Computed values

Task: estimate the r2SCAN+SOC result for Pd9ZnBi2 (P4/mmm).
Answer: D(E) averaged from about 0.4 eV below to about 0.4 eV above E_F 0.490 states/eV per atom

Q: What does HSE06 hybrid DFT give for the (001) surface of ScHfAg (Pnma) (6.0 Å film)?
A: The calculated band gap E_g is 0.00 eV.

Q: What does r2SCAN meta-GGA give for Hf4Zn (Fmmm)?
A: The volume is 20.7 Å3/atom.

Task: estimate the r2SCAN meta-GGA result for CaNi2Ga (P6_3/mmc).
Answer: D(E) averaged from about 0.2 eV below to about 0.2 eV above E_F 0.601 states/eV per atom

Task: estimate the DFT-LDA result for a neutral S_Ge center in CuCrGeS4 (C2/m) (28-atom cell).
Answer: calculated largest gap near E_F 0.302 eV and calculated gap between the highest occupied and lowest unoccupied levels 0.302 eV

Q: What does HSE06 hybrid DFT give for the (110) surface of Zr2Ni2In (Cmmm) (3.8 Å film)?
A: The calculated band gap E_g is 0.00 eV.

Q: What does SevenNet-0 (machine-learned potential) give for Al3GaP3Sb (Amm2)?
A: The G_VRH is 31.09 GPa, the Young's modulus E in the Hill approximation is 82.28 GPa, the frequency of the highest optical mode at Γ in the computed cell is 389.3 cm-1, the Poisson's ratio (Voigt–Reuss–Hill average) is 0.323, the empirically estimated Vickers hardness is 4.695 GPa and the isotropic aggregate V_P is 5.945 km s⁻¹.

Q: What does DFT (PBEsol) give for the (001) surface of NdTiGe (P4/nmm) (7.8 Å film)?
A: The surface energy is 0.54 J/m².

Q: What does HSE06 hybrid DFT give for a P_Se center (site 2 of 9) in a sheet of HfSn4SSe9 (1 in 18)?
A: The calculated largest gap near E_F is 0.527 eV and the calculated gap between the highest occupied and lowest unoccupied levels is 0.000 eV.

Task: estimate the EAM (force field) result for NiCu4Al2 (R3m).
Answer: G_VRH 22.13 GPa, Young's modulus E in the Hill approximation 60.73 GPa, elastic constant C11 114.9 GPa, elastic constant C12 60.84 GPa, elastic constant C13 52.89 GPa and elastic constant C33 153.9 GPa

Q: What does DFT (PBEsol) give for vanadium replacing germanium in thortveitite-type scandium pyrogermanate (1 in 6)?
A: The total spin moment per cell is 1 μB and the largest on-site spin moment is 0.719 μB.

Q: What does HSE06 hybrid DFT give for RbK2Br3 (P1)?
A: The average bond length from K to its 6 closest atoms is 3.377 Å.

Q: What does HSE06 hybrid DFT give for InAl2B2As5 (Cm)?
A: The smallest interatomic separation is 2.092 Å.

Task: estimate the r2SCAN meta-GGA result for a Mn_Cu center in Co2PtCu2 (C2/m) (1 in 14) (remark: doubtful: the cells may differ in a second way, such as a distortion that only some of them made, so their differences needn't come from the stated change).
Answer: a-axis length 4.372 Å, lattice constant b 13.20 Å, lattice parameter c 2.688 Å, avg. dopant–NN distance (12 neighbors) 2.643 Å and ΔV/V (per-atom volumes) 0.806 %

Task: estimate the r2SCAN+D3(BJ)-ATM result for a Cl_O center in Zr3Al2O (P4_132) (1 in 4).
Answer: D(E) averaged from about 0.4 eV below to about 0.4 eV above E_F 0.427 states/eV per atom

Task: estimate the HSE06 hybrid DFT result for CdSnZn2Te4 (C2/m).
Answer: calculated band gap E_g 0.00 eV

Q: What does r2SCAN meta-GGA give for the (010) surface of Hf2Ni2AlSb (I-42d) (10.5 Å film)?
A: The mean nearest-neighbor separation is 2.500 Å, the film thickness t from the outermost nuclear positions is 8.881 Å and the smallest interatomic separation is 2.446 Å.

Task: estimate the rVV10 result for a neutral Ti-on-Pd antisite in TiPdTe4 (P-3m1) (24-atom cell).
Answer: D(E) averaged from about 0.4 eV below to about 0.4 eV above E_F 0.694 states/eV per atom

Q: What does MS1 give for a neutral V_P center (site 3 of 6) in Ga2AlP3 (Cm) (36-atom cell) (remark: doubtful)?
A: The total spin moment per cell is 0.222 μB and the largest on-site spin moment is 0.024 μB.

Q: What does PET-OMat-S (machine-learned potential) give for the (100) surface of Ag5Sn (Cmmm) (8.4 Å film)?
A: The surface energy is 0.73 J/m².

Q: What does HSE06 hybrid DFT give for MnIr2Al4 (R-3m)?
A: The magnetic moment per atom is 0.50 Bohr magnetons per atom.

Q: What does r2SCAN meta-GGA give for Co2In2SnBi (Cm)?
A: The D(E) averaged from about 0.4 eV below to about 0.4 eV above E_F is 0.734 states/eV per atom.

Task: estimate the r2SCAN meta-GGA result for CaLa3Pt2Si2 (Pm).
Answer: bulk modulus 72 GPa

Task: estimate the DFT (PBEsol) result for SrRh2Zn2 (I4/mmm).
Answer: D(E) averaged from about 0.2 eV below to about 0.2 eV above E_F 0.419 states/eV per atom, G_VRH 31.88 GPa, Young's modulus E in the Hill approximation 86.49 GPa, elastic constant C11 153.7 GPa, elastic constant C12 45.37 GPa and elastic constant C13 94.00 GPa

Task: estimate the HSE06 hybrid DFT result for CsK3V4N8 (P-4m2).
Answer: density 3.410 g/cc, mean nearest-neighbor separation 2.173 Å, a-axis length 5.799 Å, lattice parameter c 8.198 Å, average bond length from Cs to its 20 closest atoms 3.471 Å and average bond length from K to its 20 closest atoms 3.456 Å

Q: What does r2SCAN meta-GGA give for a neutral Pt_Al center in PtCu3Al (R3m) (35-atom cell)?
A: The average outward breathing displacement of the defect's nearest neighbours is 0.021 Å and the maximum change in position of a host atom is 0.083 Å.

Q: What does SOGGA give for the (100) surface of SrV3O8 (C2/m) (12.9 Å film)?
A: The calculated band gap E_g is 0.00 eV.

Q: What does DFT (PBEsol) give for Fe4RuCo4Ni (Pm)?
A: The average bond length from Fe to its 8 closest atoms is 2.429 Å and the average bond length from Ru to its 8 closest atoms is 2.547 Å.

Task: estimate the r2SCAN meta-GGA result for CoRuCu10 (Cm).
Answer: bulk modulus 170 GPa

Task: estimate the HISS result for a neutral In_Al center (next to 4 Sb) in In2AlPSb2 (P3m1) (48-atom cell).
Answer: calculated largest gap near E_F 0.306 eV and calculated gap between the highest occupied and lowest unoccupied levels 0.306 eV

Q: What does HSE06 hybrid DFT give for As substituting for Si (site 2 of 2) in Pt10GeSi4 (P-1) (1 in 8)?
A: The D(E) averaged from about 0.4 eV below to about 0.4 eV above E_F is 0.187 states/eV per atom.

Q: What does HSE06 hybrid DFT give for a (001) film of AlSn4 (about 13 Å thick, with Ge for the outermost Sn)?
A: The D(E) averaged from about 0.2 eV below to about 0.2 eV above E_F is 0.399 states/eV per atom.